MoCl5 adsorbed on a full inhibitor layer of 2,2,6,6-tetramethyl-3,5-heptanedione (enol) (bound by Hthd + OH* → C11H19O2* + H2O; 1.4 per nm²) on OH-terminated amorphous SiO2 (4.1 OH nm⁻²) (surface cell area 1.45 nm²) was studied in optB88-vdW//r2SCAN+rVV10 (remark: not checked against measurements; one patch of a glass that a learned potential made; the reference layer relaxed to a lower form; the slab has a lower form), where its molecular adsorption energy (negative if bound) equals -0.87 eV. Within r2SCAN+rVV10, ethanethiol adsorbed on pristine W(110) (surface cell area 1.13 nm²) is found to have a molecular adsorption energy (negative if bound) of -2.02 eV. Hf(NO3)4 adsorbed on a full inhibitor layer of butanethiol (bound by BuSH → C4H9S* + ½ H2; 5.7 per nm²), less one molecule per cell, on pristine Ru(0001) (surface cell area 1.57 nm²) was studied in optB88-vdW//r2SCAN+rVV10 (remark: not checked against measurements; the adsorbed precursor is ionized, so this holds only at about one per cell), where its molecular adsorption energy (negative if bound) equals -1.31 eV. Within rev-vdW-DF2//r2SCAN+rVV10, (cyclopentadienyl)tris(dimethylamido)hafnium adsorbed on a full inhibitor layer of acetylacetone (enol) (bound by Hacac + NH2* → C5H7O2* + NH3; 3.4 per nm²) on amorphous Si3N4 with 4.3 NH2 and 4.3 NH per nm² (1.16 nm² cell) (remark: not checked against measurements; one patch of a glass that a learned potential made; the slab has a lower form) is found to have a molecular adsorption energy (negative if bound) of -0.56 eV.